First-principles data

## SiGe (F-43m) with N on 1.56% of the Si sites (3.7×10²⁰ cm⁻³), ordered alloy, periodic array of neutral dopants, at the undoped r2SCAN lattice, no spin-orbit coupling
r2SCAN results
remark: not checked against measurements
change in energy on doping of the lowest level arising from the conduction band edge splitting: -0.424 eV
spectral weight of the lowest level formed by splitting of the conduction band edge Ec: 7 %
ΔE of the second-lowest split CBM level (doped minus undoped): 0.028 eV
spectral weight of the second-lowest CBM-derived level: 84 %
energy shift due to doping of the third-lowest-lying level of the split conduction band bottom: 0.138 eV
spectral weight of the third-lowest level into which the conduction band edge splits: 8 %

## the aqueous cleavage of the Si-O bond of Si(OH)-O at a corner of the prism Si6O9, on the edge between its two triangles, whose other corners bear H (a cluster model of SiO2) by water, 3 further explicit waters, in pure water, associative path
PBE0-D3(BJ)/SMD//B3LYP-D4 results
remark: this method missed its lab check; the change with temperature is unreliable
log10 of the Eyring rate constant per bond (s⁻¹) in pure water at 80 °C: -2.5
log10 of the Eyring rate constant per bond (s⁻¹) in pure water at 160 °C: -1.4

## non-crystalline In–Ga–Zn oxide with [In]:[Ga]:[Zn] = 1:3:6, O atom (neighbours Ga at 1.83 Å (which has 4 O), Zn at 1.93 Å (4 O), Zn at 2.01 Å (5 O), Ga at 2.28 Å (5 O); 2.53 Å from the defect) at interstitial H (charge 0; as H on metal; nearest metals Zn at 1.8 Å, Zn at 1.8 Å, Ga at 2.9 Å, Ga at 2.9 Å and Zn at 3.2 Å)
r2SCAN results
remark: a learned potential made the glass; the structure isn't a minimum in HSE06; this form is never the stable one in HSE06
¹⁷O isotropic hfcc: -27.0 MHz
principal ¹⁷O hyperfine coupling constant of smallest magnitude: -11.8 MHz
principal value of A(¹⁷O) with the second-largest magnitude: -11.8 MHz
¹⁷O HFC tensor principal value of greatest magnitude: -57.5 MHz

## gas-phase dissociative ionization e⁻ + F2 → F⁺ + F + 2 e⁻, parent molecule: fluorine
CCSD(T)//ωB97X-D3(BJ) results
thermodynamic threshold (T = 0 K): 18.85 eV